Calculated properties

DFT (PBEsol) gives L21 MnFe2Al (remark: not the ground state) a D_calc of 7.239 g/cm3, a mean NN distance of 2.434 angstrom, a cell length a of 5.621 angstrom and an average of the 8 shortest interatomic distances from the Fe site of 2.434 angstrom. Experimentally, it has a = 5.816 Å (L21, 298 K). DFT (PBE) gives HfSiO4 (#113) a D_calc of 7.284 g/cm3, a mean NN distance of 1.847 angstrom, a cell length a of 4.535 angstrom, a c lattice constant of 5.997 angstrom and an average of the 6 shortest interatomic distances from the Hf site of 2.072 angstrom. When HfSiO4 (tetragonal, I41/amd) is measured, the density is 7 g/cm³ (298 K). DFT (LDA) gives Li6ZnCl8 (#225) a D_calc of 2.645 g/cm3, a mean NN distance of 2.454 angstrom, a cell length a of 9.936 angstrom and an average of the 6 shortest interatomic distances from the Zn site of 2.421 angstrom. DFT (r2SCAN) gives KFeHf2O6 (#38) (remark: not the ground state) a D_calc of 6.597 g/cm3, a mean NN distance of 2.065 angstrom, a cell length a of 8.109 angstrom, a unit-cell edge length b of 5.661 angstrom, a c lattice constant of 6.009 angstrom and an average distance from the Fe site to its first coordination shell of 1.846 angstrom. DFT (PBE) gives SrRuSe3 (#221) a D_calc of 5.724 g/cm3, a mean NN distance of 2.696 angstrom, a cell length a of 4.980 angstrom and an average of the 2 shortest interatomic distances from the Se site of 2.490 angstrom. DFT (PBEsol) gives Zn4ReGa (#216) a D_calc of 10.38 g/cm3, a mean NN distance of 2.575 angstrom, a cell length a of 6.919 angstrom and an average of the 6 shortest interatomic distances from the Zn site of 2.446 angstrom. DFT (PBEsol) gives WMnB8 (P2/m) a D_calc of 6.872 g/cm3, a mean NN distance of 1.825 angstrom, a cell length a of 4.790 angstrom, a unit-cell edge length b of 2.950 angstrom, a c lattice constant of 5.563 angstrom and a lattice angle β of the conventional cell of 90.05 °. DFT (PBE) predicts that Mn3Co6In2Sb (#164) has a D_calc of 8.986 g/cm3, a mean NN distance of 2.560 angstrom, a cell length a of 4.231 angstrom, a c lattice constant of 10.37 angstrom and an average of the 8 shortest interatomic distances from the In site of 2.604 angstrom.